Computed values

r2SCAN predicts that In on Hf's site next to Zr on Hf's site in monoclinic HfO2 [P21/c] (charge -1) has a Bader charge of one O atom 0.7 Å from the defect center of -1.28 e, an O QTAIM charge (single atom, 2.4 Å from the defect centre, lower-valued of 2 site types there) of -1.36 e, a partial charge q from Bader analysis of one O atom 2.4 Å away from the defect center, the higher in signed value of 2 types there of -1.29 e, a Bader charge of one O atom 2.5 Å from the defect center of -1.28 e, a Bader charge of one Hf atom 2.7 Å from the defect center of 2.64 e and an O QTAIM charge (single atom, 2.9 Å from the defect centre, lower-valued of 2 site types there) of -1.36 e.

r2SCAN gives Y on La's site next to a vacancy of La in hexagonal La2O3 [P-3m1] (charge -3, atom: O with 1 Y at 2.19 Å and 2 La at 2.28 Å, 2.2 Å from the defect) a net Bader charge on O in the ground state of -1.35 e and a Bader charge difference Δq of O (defective minus pristine crystal) of 0.01 e.

r2SCAN gives Sc substituting for Zr paired with Si substituting for Zr in monoclinic zirconium(IV) oxide (q = -1) a partial charge q from Bader analysis of one O atom 2.9 Å away from the defect center, the higher in signed value of 2 types there of -1.36 e, a Bader charge of one O atom 3.0 Å from the defect center of -1.35 e, a Bader charge of one O atom 3.2 Å from the defect center of -1.30 e, a Bader charge of one Zr atom 3.2 Å from the defect center of 2.65 e, a Bader charge of one O atom 3.6 Å from the defect center of -1.36 e and a Bader charge of one Zr atom 3.8 Å from the defect center of 2.64 e.

r2SCAN predicts that Zr substituting for Ga paired with H in an interstitial position in β-gallium sesquioxide (charge 0, on the Ga site with 6 O at 1.94 to 2.07 Å, atom: O with 3 Ga at 1.87 to 1.88 Å, 2.3 Å from the defect) has a net Bader charge on O in the ground state of -1.29 e and a Bader charge difference Δq of O (defective minus pristine crystal) of 0.01 e.

r2SCAN gives N substituting for O paired with Ta substituting for Hf in ordered Hf0.5Zr0.5O2 [Pc, monoclinic] (ferroelectric orthorhombic phase with alternating (001) planes of Hf and Zr, q = -2, at the O site neighboring 2 Hf at 2.13–2.25 Å and 2 Zr at 2.13–2.26 Å) a Bader charge of one O atom 3.1 Å from the defect center of -1.35 e, a Bader charge of one O atom 3.2 Å from the defect center of -1.32 e, a Bader charge of one Zr atom 3.4 Å from the defect center of 2.43 e, a Bader charge of one O atom 3.4 Å from the defect center of -1.34 e, a Bader charge of one O atom 3.6 Å from the defect center of -1.33 e and a Bader charge of one Zr atom 3.7 Å from the defect center of 2.65 e.

r²SCAN on r²SCAN+rVV10 geometries gives an O atom (in CH5OSi; bonded to H and Si; accepting an H bond from O) of the adsorbed product of the step O-SiHMe(OEt)* + H2O → O-SiHMe(OH)* + EtOH (earlier: SiHMe(OEt)2 binds at O-H and loses OEt as EtOH) on a-SiO2 functionalized with OH at 4.1 groups/nm² (surface coverage 0.69 nm⁻²) (remark: one small patch, and a learned potential made the glass; the surface is metastable, as it has a lower form; the product may have lower forms) an O Bader charge (ground state) of -1.45 e, a Bader charge of O with the core hole (hole charge included) of -0.94 e and a Bader electron gain ΔN of the adsorbate in response to core ionization (overestimates the transferred charge) of 0.13.